Calculations on an O atom (bonded to 4 Hf at 2.12 to 2.24 Å; 4.3 Å into the monoclinic HfO2(010) from the electrode's outer plane) in a stack of monoclinic HfO2(010) sandwiched between Mo(110) electrodes with 5.6 additional O atoms/nm² with LAK ΔSCF on r2SCAN geometries (remark: atoms' shifts narrowly missed their lab check; one small model of the interface; the oxide's binding energies are probably too high) yield a core-level O 1s binding energy (from the Fermi level, calibrated to one measured line) of 531.08 eV.